Relaxed structures from a DFT study of an O vacancy near the interface of SiO2 on Si0.75Ge0.25(110) strained to Si

They can include metastable forms and reference structures, such as a clean host or a free molecule. Learned potentials proposed many of the starting structures, and made any amorphous part.

A periodic cell (Ge24H6O72Si128, charge +1, net moment 1 μB), relaxed in r2SCAN:
230
Lattice="10.8886 0 0 0 11.5491 0 -0.1192 0.8476 31.2664" pbc="T T T"
Si 1.501 4.116 0.522
Si 1.487 0.331 0.599
Si 7.933 2.173 0.617
Si 7.973 6.094 0.585
Si 1.466 7.912 0.638
Si 2.868 6.049 0.661
Si 2.729 9.893 0.693
Si 6.628 0.232 0.847
Si 2.89 2.218 0.756
Si 6.687 4.153 0.815
Si 6.706 8.046 0.819
Si 8.066 9.947 0.787
Si 9.498 2.217 2.443
Si 0.022 4.135 2.444
Si 9.492 6.041 2.442
Si 0.01 0.312 2.498
Ge 0.02 7.961 2.561
Si 9.539 9.937 2.603
Si 4.032 6.06 2.702
Si 3.99 9.917 2.686
Si 5.347 0.26 2.78
Si 4.04 2.199 2.776
Ge 5.414 4.132 2.797
Ge 5.404 8.001 2.787
Si 1.243 0.284 4.537
Si 8.169 2.202 4.457
Si 1.286 4.177 4.482
Si 8.208 6.053 4.482
Si 6.786 0.304 4.614
Ge 2.62 2.209 4.645
Si 2.678 6.056 4.6
Si 1.301 7.957 4.605
Ge 2.655 9.907 4.637
Ge 8.193 9.912 4.594
Si 6.859 4.143 4.656
Si 6.826 7.96 4.673
Si -0.025 0.249 6.512
Ge 9.473 2.184 6.477
Ge -0.008 4.157 6.497
Si 4.085 6.057 6.511
Si 9.5 6.103 6.464
Si 5.468 0.265 6.564
Ge 4.079 2.222 6.594
Si 5.48 4.152 6.559
Si -0.014 7.985 6.554
Si 5.446 7.978 6.586
Si 4.086 9.912 6.572
Si 9.515 9.902 6.58
Ge 8.139 6.067 8.433
Ge 1.35 0.281 8.482
Si 6.799 0.279 8.497
Si 2.715 2.227 8.543
Si 8.143 2.195 8.475
Si 1.341 4.124 8.492
Si 6.783 4.115 8.501
Ge 2.734 6.058 8.49
Si 1.344 8.009 8.491
Si 2.752 9.879 8.519
Si 8.16 9.903 8.509
Si 6.756 8.019 8.553
Si 9.503 2.2 10.406
Si 0.005 4.095 10.431
Ge 9.55 6.076 10.419
Si 9.521 9.91 10.434
Si 4.021 2.215 10.483
Ge 5.436 4.128 10.478
Si 4.09 6.099 10.457
Si 0.033 8.023 10.453
Si 5.451 7.992 10.528
Si 4.046 9.876 10.496
Si -0.017 11.822 10.46
Ge 5.426 11.821 10.462
Si 8.16 2.202 12.343
Si 2.694 2.193 12.418
Si 1.335 4.12 12.379
Si 6.798 4.108 12.44
Ge 2.705 6.073 12.392
Ge 8.154 6.062 12.416
Si 1.322 8.028 12.434
Ge 8.181 9.902 12.415
Si 1.358 11.811 12.387
Si 6.793 11.849 12.421
Si 6.757 8.005 12.509
Si 2.73 9.899 12.457
Si 4.071 2.183 14.327
Ge 9.552 2.235 14.275
Si 0.045 4.174 14.34
Si 9.542 6.078 14.348
Si 5.431 11.827 14.338
Si 5.444 4.079 14.363
Ge 4.123 6.083 14.386
Si 0 7.984 14.39
Si 4.051 9.919 14.44
Si 9.498 9.867 14.409
Ge 0.036 11.78 14.383
Si 5.461 8.037 14.51
Si 1.504 4.137 16.204
Ge 8.09 6.056 16.243
Si 2.792 2.18 16.285
Ge 8.214 2.194 16.275
Si 6.748 4.096 16.306
Si 8.089 9.906 16.297
Si 6.768 11.831 16.26
Si 2.8 6.069 16.355
Ge 1.333 7.979 16.406
Si 2.748 9.922 16.441
Si 1.385 11.851 16.364
Si 6.712 8.017 16.56
Si 0.203 4.188 18.101
Si 9.527 5.926 18.096
Si 4.115 2.182 18.237
Si 9.685 2.313 18.173
Si 9.439 9.973 18.187
Si 5.471 11.808 18.219
Si 5.446 4.111 18.285
Si 4.1 6.042 18.34
Si 10.672 7.966 18.275
Si -0.009 11.81 18.278
Si 4.047 9.962 18.461
Si 5.402 7.97 18.691
H 3.185 2.154 19.406
O 8.621 2.727 19.359
O 8.589 5.486 19.389
O 1.036 4.325 19.528
O 6.509 11.8 19.496
O 6.39 4.081 19.643
O 3.084 5.986 19.625
O 8.555 10.104 19.574
O 0.867 11.588 19.65
O 3.152 10.313 19.807
Si 7.975 4.088 19.954
Si 7.434 10.877 20.443
Si 1.883 5.335 20.479
Si 0.272 7.933 20.558
Si 1.781 10.656 20.615
O 0.972 6.543 21.042
O 1.102 9.247 21.012
Si 6.015 8.188 21.135
H 9.834 8.002 21.196
O 6.575 9.719 21.181
O 8.313 4.027 21.502
O 8.086 11.875 21.527
O 2.465 4.51 21.72
O 4.572 8.195 21.91
O 1.947 11.464 21.986
O 6.954 7.229 22.109
O 3.095 2.099 22.606
O 4.933 3.992 22.583
Si 3.343 3.687 22.766
Si 8.725 4.588 22.94
O 9.138 6.16 22.905
Si 7.685 0.84 23.009
O 6.586 2.015 22.994
Si 2.075 0.987 23.185
Si 8.044 7.277 23.355
O 9.975 3.751 23.497
Si 4.418 8.323 23.527
O 8.372 8.868 23.539
O 0.696 1.699 23.646
Si 6.072 3.417 23.599
O 9.011 1.303 23.78
O 7.356 4.383 23.803
O 6.99 11.164 23.768
O 3.199 9.289 23.924
Si 10.203 2.303 24.193
O 4.089 6.859 24.165
O 5.805 8.891 24.151
O 2.922 4.047 24.295
Si 7.201 9.689 24.345
O 2.668 11.777 24.489
H 0.371 9.177 24.742
O 0.774 10.045 24.791
O 7.822 6.862 24.945
Si 2.372 10.248 24.941
O 5.341 3.275 25.048
Si 3.899 3.808 25.573
Si 3.605 6.708 25.711
O 10.122 2.533 25.801
O 2.002 6.975 25.822
O 7.568 9.864 25.912
O 10.277 7.162 26.079
Si 8.787 6.492 26.204
O 9.047 4.893 26.289
O 4.009 5.255 26.3
H 6.733 12.233 26.427
O 3.273 2.7 26.55
O 4.385 7.85 26.537
O 2.841 9.991 26.475
Si 9.444 3.462 26.938
Si 0.792 7.042 26.892
Si 6.776 10.863 26.935
O 5.291 10.298 27.128
Si 4.071 9.274 27.24
O 8.108 2.816 27.604
O 8.101 7.045 27.562
O 1.361 1.32 27.79
O 0.875 5.761 27.85
O 0.995 8.302 27.872
Si 2.635 2.292 27.96
O 10.441 3.619 28.211
O 7.473 10.84 28.397
O 9.851 12.026 28.53
O 2.147 3.634 28.734
O 9.677 9.419 28.713
Si 0.772 4.484 28.808
O 3.859 8.898 28.808
O 3.716 1.494 28.87
O 7.378 4.971 28.916
Si 7.423 6.571 28.943
Si 0.523 12.125 28.948
Si 7.442 3.371 28.971
Si 0.355 9.182 29.044
O 5.919 2.857 29.068
O 5.917 7.164 29.058
O 1.104 10.619 29.119
Si 8.918 10.807 29.066
Si 4.762 8.007 29.819
Si 4.796 2.08 29.915
O 8.315 7.011 30.246
O 8.298 2.923 30.292
O 0.637 1.328 30.386
O 0.536 4.904 30.359
O 0.488 8.516 30.514
O 3.779 7.001 30.634
O 8.832 10.923 30.674
O 5.516 0.921 30.786
O 5.503 9.015 30.848
H 3.564 10.759 30.827
O 4.008 3.075 30.923
H 5.579 5.038 30.979

A periodic cell (Ge24H6O72Si128), relaxed in r2SCAN:
230
Lattice="10.8886 0 0 0 11.5491 0 -0.1192 0.8476 31.2664" pbc="T T T"
Si 1.51 4.097 0.528
Si 1.508 0.333 0.599
Si 7.945 2.174 0.619
Si 7.979 6.094 0.595
Si 1.472 7.911 0.633
Si 2.864 6.041 0.664
Si 2.738 9.889 0.7
Si 6.639 0.231 0.845
Si 2.909 2.214 0.771
Si 6.697 4.149 0.819
Si 6.718 8.047 0.818
Si 8.079 9.952 0.78
Si 0.023 4.12 2.448
Si 9.497 6.025 2.45
Si 0.013 0.3 2.492
Si 9.501 2.199 2.451
Ge 0.024 7.948 2.56
Si 9.543 9.921 2.604
Si 4.031 6.046 2.705
Si 3.998 9.904 2.694
Si 5.357 0.248 2.78
Si 4.056 2.184 2.786
Ge 5.417 4.126 2.799
Ge 5.407 7.992 2.783
Si 1.244 0.259 4.539
Si 8.168 2.183 4.469
Si 1.288 4.151 4.491
Si 8.208 6.035 4.494
Si 6.79 0.278 4.621
Ge 2.619 2.19 4.645
Si 2.676 6.037 4.606
Si 1.303 7.933 4.611
Ge 2.653 9.89 4.641
Ge 8.192 9.891 4.597
Si 6.861 4.12 4.659
Si 6.826 7.934 4.675
Si 10.857 0.224 6.515
Ge 9.471 2.15 6.491
Ge -0.014 4.133 6.506
Si 4.082 6.023 6.519
Si 9.499 6.07 6.476
Si 5.461 0.237 6.569
Ge 4.076 2.188 6.599
Si 5.474 4.124 6.561
Si -0.019 7.96 6.561
Si 5.439 7.95 6.588
Si 4.083 9.877 6.579
Si 9.514 9.868 6.584
Ge 8.127 6.034 8.443
Ge 1.345 0.235 8.488
Si 6.792 0.236 8.505
Si 2.703 2.191 8.546
Si 8.131 2.16 8.486
Si 1.335 4.08 8.502
Si 6.776 4.073 8.505
Ge 2.724 6.023 8.499
Si 1.338 7.966 8.501
Si 2.744 9.843 8.527
Si 8.147 9.866 8.509
Si 6.748 7.975 8.556
Si 9.492 2.149 10.422
Si -0.01 4.053 10.44
Ge 9.538 6.026 10.431
Si 9.508 9.857 10.434
Si 4.01 2.163 10.485
Ge 5.421 4.086 10.476
Si 4.081 6.049 10.467
Si 5.438 7.948 10.533
Si 0.019 7.979 10.464
Si 4.037 9.821 10.508
Si -0.035 11.775 10.46
Ge 5.409 11.777 10.467
Si 2.663 2.134 12.409
Si 8.142 2.149 12.36
Si 6.782 4.05 12.436
Si 1.322 4.063 12.389
Ge 2.688 6.023 12.402
Ge 8.139 6.01 12.433
Ge 8.164 9.851 12.416
Si 1.339 11.745 12.389
Si 6.776 11.789 12.43
Si 6.744 7.945 12.517
Si 1.302 7.966 12.455
Si 2.712 9.841 12.468
Si 4.034 2.11 14.315
Ge 9.542 2.178 14.294
Si 5.394 4.002 14.332
Si 5.405 11.764 14.346
Si 0.03 4.12 14.352
Ge 4.095 6.018 14.406
Si 9.52 6.008 14.373
Si -0.026 7.92 14.42
Si 9.489 9.806 14.406
Ge 0.021 11.725 14.391
Si 5.449 7.969 14.523
Si 4.032 9.843 14.458
Si 1.468 4.085 16.234
Ge 8.02 5.93 16.233
Si 2.772 2.141 16.282
Ge 8.212 2.126 16.304
Si 6.68 3.986 16.269
Si 8.078 9.835 16.288
Si 6.765 11.767 16.255
Si 2.77 6.019 16.386
Si 1.394 11.791 16.364
Ge 1.263 7.9 16.473
Si 2.717 9.842 16.463
Si 6.712 7.937 16.575
Si 0.154 4.095 18.126
Si 4.093 2.14 18.233
Si 9.688 2.192 18.226
Si 9.187 5.476 18.219
Si 9.425 10.013 18.163
Si 5.464 11.784 18.198
Si 5.432 4.063 18.28
Si 0.03 11.755 18.28
Si 4.091 5.999 18.36
Si 10.703 8.105 18.442
Si 4.064 9.931 18.45
Si 5.4 7.931 18.704
O 9.558 6.952 18.825
H 3.163 2.086 19.402
O 8.634 2.534 19.463
O 0.988 4.343 19.541
O 8.515 10.136 19.538
O 6.453 11.812 19.515
O 6.449 4.048 19.595
Si 8.071 4.054 19.733
O 3.084 5.945 19.658
O 0.863 11.45 19.666
O 3.231 10.35 19.821
Si 7.41 10.891 20.428
Si 1.853 5.328 20.491
Si 0.4 8.027 20.689
Si 1.875 10.66 20.656
O 0.977 6.551 21.074
Si 6.021 8.197 21.142
O 8.535 4.43 21.221
O 1.347 9.235 21.2
O 6.569 9.729 21.183
H 9.983 8.176 21.351
O 8.086 11.869 21.514
O 2.398 4.478 21.736
O 4.578 8.209 21.922
O 2.007 11.568 21.965
O 6.975 7.269 22.137
O 4.921 4.062 22.503
O 3.166 2.132 22.697
Si 3.349 3.732 22.77
Si 8.797 4.73 22.768
O 6.621 2.096 22.893
O 9.218 6.292 22.945
Si 7.685 0.888 22.97
Si 2.095 1.038 23.205
O 9.964 3.79 23.352
Si 8.064 7.352 23.38
Si 6.103 3.509 23.476
O 7.385 4.488 23.547
Si 4.415 8.363 23.533
O 0.709 1.77 23.611
O 8.355 8.949 23.567
O 9.018 1.351 23.73
O 6.963 11.252 23.772
O 3.183 9.317 23.926
Si 10.197 2.376 24.115
O 4.108 6.898 24.178
O 5.785 8.97 24.158
O 2.977 4.13 24.302
Si 7.176 9.775 24.351
O 2.628 11.799 24.516
H 0.367 9.169 24.778
O 0.764 10.041 24.829
O 5.431 3.39 24.962
O 7.82 6.912 24.957
Si 2.361 10.262 24.959
Si 3.986 3.861 25.551
O 10.114 2.62 25.721
Si 3.637 6.737 25.727
O 2.029 6.979 25.846
O 7.539 9.951 25.918
O 10.293 7.184 26.072
Si 8.792 6.531 26.208
O 9.03 4.931 26.278
O 4.077 5.291 26.312
H 6.65 0.746 26.449
O 3.389 2.718 26.513
O 4.413 7.889 26.54
O 2.861 10.014 26.485
Si 9.452 3.498 26.907
Si 0.803 7.07 26.898
Si 6.756 10.931 26.965
O 5.296 10.324 27.215
Si 4.077 9.294 27.269
O 8.135 2.834 27.593
O 8.119 7.081 27.573
O 1.413 1.352 27.749
O 1.002 8.349 27.849
Si 2.695 2.322 27.91
O 0.862 5.812 27.883
O 10.48 3.632 28.156
O 7.508 10.939 28.396
O 9.9 12.079 28.526
O 2.192 3.679 28.648
O 9.696 9.478 28.696
O 3.752 1.52 28.842
Si 0.8 4.493 28.787
O 3.844 8.876 28.823
O 7.41 4.984 28.895
Si 7.437 6.584 28.948
Si 0.579 12.166 28.924
Si 7.47 3.384 28.969
Si 0.373 9.225 29.032
O 5.945 2.876 29.068
O 5.924 7.162 29.056
O 1.141 10.653 29.091
Si 8.953 10.87 29.065
Si 4.766 7.995 29.83
Si 4.816 2.097 29.911
O 8.322 2.934 30.288
O 0.565 4.858 30.348
O 8.326 7.016 30.251
O 0.707 1.365 30.36
O 0.499 8.55 30.495
O 3.793 6.983 30.643
O 8.861 10.959 30.673
O 5.527 0.933 30.777
O 5.513 9.012 30.842
H 3.573 10.751 30.834
O 4.007 3.082 30.91
H 5.599 5.035 30.972

A periodic cell (Ge24H6O72Si128), relaxed in HSE06:
230
Lattice="10.8886 0 0 0 11.5491 0 -0.1192 0.8476 31.2664" pbc="T T T"
Si 1.504 4.109 0.547
Si 1.495 0.325 0.64
Si 7.97 6.094 0.605
Si 7.934 2.178 0.653
Si 2.866 6.048 0.68
Si 1.47 7.909 0.663
Si 2.732 9.889 0.731
Si 2.891 2.215 0.789
Si 6.689 4.152 0.844
Si 6.703 8.041 0.838
Si 8.055 9.947 0.805
Si 6.627 0.236 0.873
Si 0.004 0.312 2.521
Si 9.5 2.214 2.471
Si 0.019 4.136 2.462
Si 9.49 6.035 2.459
Ge 0.015 7.959 2.578
Si 9.538 9.934 2.614
Si 4.029 6.055 2.719
Si 3.995 9.914 2.715
Si 5.346 0.261 2.802
Si 4.047 2.195 2.799
Ge 5.412 4.136 2.824
Ge 5.399 7.999 2.804
Si 8.168 2.203 4.478
Si 1.286 4.174 4.497
Si 8.208 6.053 4.498
Si 1.241 0.278 4.555
Si 6.79 0.301 4.63
Si 2.674 6.057 4.614
Si 1.303 7.951 4.621
Ge 8.191 9.913 4.606
Ge 2.614 2.211 4.658
Si 6.866 4.14 4.674
Si 6.83 7.952 4.686
Ge 2.651 9.91 4.656
Si 10.86 0.25 6.524
Ge 9.476 2.177 6.492
Ge -0.011 4.162 6.509
Si 4.09 6.052 6.516
Si 9.503 6.1 6.473
Si 5.468 0.266 6.575
Ge 4.084 2.217 6.603
Si 5.48 4.154 6.57
Si -0.017 7.988 6.563
Si 5.445 7.979 6.593
Si 4.093 9.906 6.582
Si 9.519 9.896 6.588
Ge 8.133 6.072 8.436
Ge 1.358 0.272 8.487
Si 6.804 0.274 8.502
Si 2.713 2.23 8.548
Si 8.138 2.198 8.482
Si 1.347 4.117 8.498
Si 6.785 4.109 8.507
Ge 2.733 6.061 8.493
Si 1.35 8.006 8.489
Si 2.755 9.879 8.523
Si 8.157 9.905 8.51
Si 6.757 8.016 8.555
Si 9.507 2.195 10.404
Si 0.004 4.095 10.429
Ge 9.557 6.073 10.414
Si 0.034 8.029 10.445
Si 9.526 9.905 10.426
Si 4.022 2.209 10.482
Ge 5.432 4.131 10.478
Si 4.095 6.097 10.455
Si 5.45 7.995 10.527
Si 4.053 9.866 10.495
Si -0.019 11.824 10.455
Ge 5.422 11.823 10.46
Si 8.16 2.203 12.335
Si 2.689 2.193 12.41
Si 1.338 4.114 12.372
Si 6.804 4.101 12.431
Ge 2.7 6.078 12.384
Ge 8.155 6.063 12.409
Si 1.324 8.029 12.422
Si 2.731 9.901 12.447
Ge 8.182 9.902 12.405
Si 1.363 11.804 12.376
Si 6.799 11.844 12.414
Si 6.76 8 12.503
Si 4.075 2.178 14.309
Ge 9.562 2.231 14.261
Si 5.442 4.078 14.344
Si 0.048 4.177 14.33
Si 9.55 6.076 14.334
Si 5.431 11.828 14.324
Ge 4.127 6.081 14.372
Si 0.001 7.986 14.376
Si 4.054 9.917 14.425
Si 9.501 9.86 14.397
Ge 0.038 11.777 14.369
Si 5.461 8.041 14.499
Si 1.515 4.135 16.185
Ge 8.088 6.06 16.223
Si 6.77 11.827 16.243
Si 2.798 2.179 16.263
Ge 8.216 2.193 16.257
Si 6.755 4.092 16.276
Si 2.805 6.071 16.343
Si 8.087 9.906 16.281
Si 1.395 11.848 16.346
Ge 1.337 7.977 16.388
Si 2.751 9.922 16.424
Si 6.71 8.019 16.547
Si 9.696 2.314 18.147
Si 0.211 4.189 18.075
Si 9.532 5.921 18.069
Si 4.128 2.182 18.206
Si 5.461 4.106 18.247
Si 9.441 9.979 18.165
Si 5.473 11.805 18.198
Si 4.112 6.03 18.32
Si 10.665 7.967 18.25
Si -0.002 11.812 18.25
Si 4.044 9.966 18.443
Si 5.393 7.971 18.677
H 3.207 2.165 19.38
O 8.654 2.724 19.352
O 8.606 5.477 19.37
O 1.039 4.326 19.506
O 6.498 11.788 19.484
O 6.409 4.069 19.601
O 3.116 5.944 19.618
O 8.565 10.123 19.557
O 0.865 11.595 19.629
O 3.152 10.331 19.789
Si 7.988 4.082 19.924
Si 7.433 10.873 20.423
Si 1.892 5.326 20.455
Si 0.281 7.931 20.524
Si 1.776 10.662 20.587
O 0.998 6.551 21.003
O 1.107 9.248 20.971
Si 6.021 8.181 21.121
H 9.857 7.99 21.189
O 6.59 9.704 21.158
O 8.297 4.027 21.48
O 8.068 11.87 21.52
O 2.442 4.507 21.715
O 4.587 8.194 21.913
O 1.914 11.456 21.972
O 6.958 7.228 22.105
O 3.044 2.091 22.59
O 4.905 3.957 22.568
Si 3.313 3.672 22.753
Si 8.697 4.574 22.92
O 9.123 6.141 22.902
Si 7.665 0.82 23.002
O 6.569 1.996 22.999
Si 2.037 0.974 23.171
Si 8.04 7.265 23.355
O 9.932 3.724 23.489
Si 4.428 8.32 23.525
O 8.377 8.852 23.541
O 0.66 1.678 23.648
Si 6.048 3.4 23.584
O 8.984 1.276 23.788
O 7.322 4.378 23.771
O 6.972 11.138 23.751
O 3.23 9.307 23.92
Si 10.168 2.285 24.195
O 4.064 6.867 24.163
O 5.82 8.859 24.159
O 2.907 4.031 24.285
Si 7.207 9.674 24.339
O 2.646 11.777 24.473
H 0.419 9.134 24.737
O 0.799 10.01 24.797
O 7.833 6.85 24.947
Si 2.39 10.247 24.938
O 5.325 3.267 25.035
Si 3.886 3.799 25.561
Si 3.59 6.705 25.709
O 10.091 2.527 25.8
O 1.989 6.967 25.838
O 7.583 9.87 25.898
O 10.273 7.141 26.106
Si 8.779 6.48 26.219
O 9.029 4.882 26.298
O 3.998 5.248 26.277
H 6.716 12.224 26.413
O 3.265 2.699 26.546
O 4.374 7.837 26.538
O 2.876 10 26.467
Si 0.787 7.043 26.916
Si 6.791 10.858 26.928
Si 9.439 3.459 26.951
O 5.321 10.265 27.137
Si 4.087 9.263 27.244
O 8.119 2.814 27.642
O 8.089 7.033 27.572
O 1.379 1.319 27.822
O 0.883 5.781 27.891
O 0.988 8.315 27.876
Si 2.648 2.298 27.968
O 10.46 3.631 28.197
O 7.505 10.856 28.375
O 9.876 12.027 28.564
O 2.159 3.646 28.723
O 9.689 9.428 28.739
Si 0.783 4.486 28.823
O 3.875 8.886 28.809
O 3.743 1.516 28.867
O 7.387 4.969 28.931
Si 7.454 3.374 29.009
Si 7.421 6.566 28.963
Si 0.545 12.122 28.981
O 5.932 2.867 29.105
O 5.915 7.151 29.072
Si 0.366 9.187 29.064
O 1.122 10.617 29.133
Si 8.93 10.814 29.083
Si 4.765 7.999 29.836
Si 4.801 2.093 29.941
O 8.307 2.937 30.327
O 8.309 7.006 30.262
O 0.661 1.316 30.417
O 0.55 4.882 30.375
O 0.506 8.521 30.527
O 3.775 7.005 30.648
O 8.803 10.923 30.682
O 5.514 0.936 30.811
O 3.991 3.075 30.935
O 5.51 9.004 30.856
H 3.563 10.756 30.862
H 5.585 5.031 31.004
